Simulation summary

Within HSE06-D3(BJ)//r2SCAN+rVV10, MoO2Cl2 adsorbed on a full inhibitor layer of (dimethylamino)trimethylsilane (bound by SiMe3(NMe2) + H* → SiC3H9* + C2H7N; 2.8 per nm²) on hydroxylated wurtzite ZnO(0001) (5.6 bridging OH/nm²) (slab cell with a surface area of 1.44 nm²) (remark: not checked against measurements; the polar slab has an unscreened field) is found to have an adsorption energy of the intact molecule, negative when bound of -0.37 eV. Within transition-state theory on optB88-vdW//r2SCAN+rVV10 (no better than guessing on published processes), the initial uptake of (cyclopentadienyl)tris(dimethylamido)hafnium with no inhibitor on bare Cu(111) versus hydroxylated wurtzite ZnO(0001), with 5.6 bridging OH per nm² (p_precursor = 10 Pa) (remark: r2SCAN+rVV10 missed its lab check on sticking probabilities; first steps on ideal surfaces, not a film's selectivity; this approach missed its lab check on selectivity; uptake on Cu(111) may be too high) is found to have a log10 of the uptake rate ratio of Cu(111) to ZnO at 150 °C of -0.1, a log10 of the uptake rate ratio of Cu(111) to ZnO at 250 °C of -0.8 and a log10 of the uptake rate ratio of Cu(111) to ZnO at 350 °C of -1.6. The reaction Ru(PhEt)* + H2 → Ru(H2)* + PhEt on amorphous WO3 with 4.1 OH per nm² (a model of tungsten's native oxide), carrying the product of Ru(PhEt)(Et-chd) → Ru(PhEt)* + Et-chd (1.46 nm² cell, gas at 10 Pa) was studied in transition-state theory on HSE06-D3(BJ)//r2SCAN+rVV10 (remark: not checked against measurements; a lower path may exist; a spin crossing wasn't calculated; its electronic state is in doubt; one patch of a glass that a learned potential made; the adsorbed product is no minimum; the precursor's own reaction is doubtful; the products lie above the transition state; the saddle covers only an earlier part of the step), where its log10(net TOF / s⁻¹) at 150 °C, without competing reactions equals -18.3, its log10(net TOF / s⁻¹) at 250 °C, without competing reactions equals -13.3, its log10(net TOF / s⁻¹) at 350 °C, without competing reactions equals -9.8 and its log10(net TOF / s⁻¹) at 450 °C, without competing reactions equals -7.4. Within r2SCAN+rVV10, the reaction O-[C3H9Si]* + Cu(hfac)2 → O-Cu(hfac)* + [C3H9Si]hfac (Cu(hfac)2 = bis(hexafluoroacetylacetonato)copper) at a full inhibitor layer of (dimethylamino)trimethylsilane (bound by SiMe3(NMe2) + H* → SiC3H9* + C2H7N; 0.7 per nm²) on methylated a-SiO2 (SiOCH model) with 2.8 Si-CH3 and 1.4 OH per nm² (slab cell with a surface area of 1.45 nm²) (remark: not checked against measurements; one patch of a glass that a learned potential made; the slab may have a lower form) is found to have a ΔE_rxn (separated reactants → adsorbed products) of 0.19 eV and a ΔEr for non-interacting reactants going to non-interacting products of 1.31 eV. The reaction [C8H17S]* + Ru(tmm)(CO)3 → [C8H17S]Ru(tmm)(CO)2* + CO (Ru(tmm)(CO)3 = tricarbonyl(trimethylenemethane)ruthenium) at a full inhibitor layer of 1-octanethiol (bound by OctSH → C8H17S* + ½ H2; 5.7 per nm²), less one molecule per cell, on clean Ru(0001) (in-plane cell area 1.57 nm², pressure of the gas 10 Pa) was studied in transition-state theory on optB88-vdW//r2SCAN+rVV10 (remark: not checked against measurements; from a constrained structure, not a true saddle; the reference layer relaxed to a lower form; the top may be a constrained point on the way into the layer; with estimated vibrations), where its lg(k/s⁻¹) for the reaction starting from the adsorbed state, 250 °C equals -1.0. The reaction MoO2Cl2 → MoO2Cl* + Cl* at a full inhibitor layer of (dimethylamino)trimethylsilane (bound by SiMe3(NMe2) → SiC5H14N* + H*; 2.7 per nm²) on bare CoSi2(111) slab with a Si-Co-Si top trilayer (in-plane cell area 1.10 nm², pressure of the gas 10 Pa) was studied in transition-state theory on r2SCAN+rVV10 (remark: not checked against measurements; from a constrained structure, not a true saddle; the inhibitors move aside, over an unknown barrier; the product can fall back, so it assumes a further step that takes 1 s; the top may be a constrained point on the way into the layer; with estimated vibrations), where its log10(net TOF / s⁻¹) at 250 °C, without competing reactions equals -1.6, its log10(net TOF / s⁻¹) at 400 °C, without competing reactions equals -2.4 and its log10(net TOF / s⁻¹) at 550 °C, without competing reactions equals -4.6. Within transition-state theory on r2SCAN+rVV10, the reaction [C4H9O3P]H* + MoF6 → [C4H9O3P]MoF5* + HF at a full inhibitor layer of butylphosphonic acid (bound by BuPO3H2 → PC4H10O3* + ½ H2; 5.9 per nm²) on clean Mo(110) (in-plane cell area 1.54 nm², pressure of the gas 10 Pa) (remark: not checked against measurements; each molecule is taken to wait as the bound ion; from a constrained structure, not a true saddle; its electronic state is in doubt; with estimated vibrations) is found to have a log10 of the reaction probability per surface collision at 400 °C of -24.8. The reaction Si-H* + Hf(MeCp)2Me(OMe) → Si-Hf(MeCp)2(OMe)* + CH4 (Hf(MeCp)2Me(OMe) = methoxo(methyl)bis(methylcyclopentadienyl)hafnium) on Si(100)-(2×1) with one Si–NH2 and one Si–H per dimer and all Si–NH2 sites along the same edge of the row (slab cell with a surface area of 1.18 nm²) was studied in HSE06-D3(BJ)//r2SCAN+rVV10 (remark: r2SCAN+rVV10 missed its lab check on barriers), where its ΔETS (vs. separated reactants) equals 0.55 eV. The reaction SiCl4 → SiCl3* + Cl* on pristine Ge(100) with tilted dimers in a p(2×2) arrangement (slab cell with a surface area of 1.28 nm²) was studied in r2SCAN+rVV10, where its zero-point energy correction to the transition-state energy relative to the separated reactants equals 0.00 eV. Within rev-vdW-DF2//r2SCAN+rVV10, the reaction [C2H5S]* + Hf(NMe2)4 → NMe2* + [C2H5S]Hf(NMe2)3 (Hf(NMe2)4 = tetrakis(dimethylamido)hafnium) at a full inhibitor layer of diethyl disulfide (bound by Et2S2 → 2 C2H5S*; 2.7 per nm²) on bare W(110) (1.48 nm² cell) (remark: not checked against measurements) is found to have a ΔE_rxn (separated reactants → adsorbed products) of 0.88 eV and a ΔEr for non-interacting reactants going to non-interacting products of 0.86 eV. Within optB88-vdW//r2SCAN+rVV10, the reaction N-H* + Ru(PhEt)(Et-chd) → N-Ru(PhEt)(Et-chd·H)* (Ru(PhEt)(Et-chd) = (1-ethyl-1,4-cyclohexadiene)(ethylbenzene)ruthenium) on amorphous Si3N4 surface with 4.3 F atoms and 4.3 NH groups per nm² (slab cell with a surface area of 1.16 nm²) (remark: r2SCAN+rVV10 missed its lab check on barriers; a lower path may exist; crowded by its periodic images; its edge-sharing tetrahedra may be unusually reactive; one patch of a glass that a learned potential made; the saddle may be that of another motion; the slab has a lower form) is found to have a surface reaction barrier starting from the adsorbed state of 1.57 eV. The reaction Ru(tmm)(CO)3 → Ru(tmm)(CO)2* + CO (Ru(tmm)(CO)3 = tricarbonyl(trimethylenemethane)ruthenium) at a full inhibitor layer of 3-hexyne (bound by hexyne + H* → C6H11*; 3.1 per nm²), less one molecule per cell, on TiN(111) covered by a complete O layer continuing the N sublattice, with H on one third of the O atoms (slab cell with a surface area of 1.62 nm²) was studied in r2SCAN+rVV10 (remark: not checked against measurements; a spectator ligand has slipped on or left its metal; from a constrained structure, not a true saddle; the true top may be higher), where its ΔETS (vs. separated reactants) equals 2.42 eV, its surface reaction barrier starting from the adsorbed state equals 2.95 eV and its ΔETS = ETS(with inhibitor) − ETS(without inhibitor), best site on each surface equals 1.33 eV. Within transition-state theory on HSE06-D3(BJ)//r2SCAN+rVV10, the reaction Ru(CO)3(chd·H)* + H2 → Ru(CO)2(chd·H)(H2)* + CO on amorphous TiO2 with 4.1 OH per nm², carrying the product of O-H* + Ru(chd)(CO)3 → O-Ru(CO)3(chd·H)* (in-plane cell area 1.46 nm², pressure of the gas 10 Pa) (remark: not checked against measurements; a lower path may exist; one patch of a glass that a learned potential made; the ligand could probably leave far faster unaided; with estimated vibrations) is found to have a log10(net TOF / s⁻¹) at 150 °C, without competing reactions of -12.2, a log10(net TOF / s⁻¹) at 250 °C, without competing reactions of -9.3, a log10(net TOF / s⁻¹) at 350 °C, without competing reactions of -7.2 and a log10(net TOF / s⁻¹) at 450 °C, without competing reactions of -5.8. The reaction RuO4 → RuO3* + O* at a full inhibitor layer of butyltrihydroxysilane (bound by Si(nBu)(OH)3 → SiC4H11O3* + ½ H2; 5.4 per nm²), less one molecule per cell, on clean Cu(111) (slab cell with a surface area of 1.48 nm²) was studied in r2SCAN+rVV10 (remark: not checked against measurements; the inhibitors move aside, over an unknown barrier; the reference layer relaxed to a lower form), where its ΔE_rxn (separated reactants → adsorbed products) equals -2.06 eV. The reaction Mo(CO)6 → Mo(CO)5* + CO at a full inhibitor layer of octylphosphonic acid (bound by OctPO3H2 → OctPO3H2*; 4.5 per nm²), less one molecule per cell, on amorphous Al2O3 with 7.2 OH/nm² (slab cell with a surface area of 1.11 nm²) was studied in ωB97M-V//r2SCAN+rVV10 (remark: not checked against measurements; a higher saddle may lie on the way; an unconfirmed saddle; one patch of a glass that a learned potential made; the reference layer relaxed to a lower form; the slab has a lower form), where its ΔETS (vs. separated reactants) equals 1.51 eV and its surface reaction barrier starting from the adsorbed state equals 2.20 eV. Tetrakis(ethylmethylamido)hafnium adsorbed on a full inhibitor layer of ethanol (bound by EtOH + OH* → C2H5O* + H2O; 5.9 per nm²), less one molecule per cell, on amorphous HfO2 with 6.7 OH/nm² (slab cell with a surface area of 1.19 nm²) was studied in transition-state theory on ωB97M-V//r2SCAN+rVV10 (remark: not checked against measurements; crowded by its periodic images; one patch of a glass that a learned potential made; with estimated vibrations), where its Ea(molecular desorption, 250 °C) in the Arrhenius rate law equals 1.02 eV, its log10(k_des/s⁻¹) for molecular desorption at 150 °C equals 8.2, its log10(k_des/s⁻¹) for molecular desorption at 250 °C equals 10.6 and its log10(k_des/s⁻¹) for molecular desorption at 350 °C equals 12.2.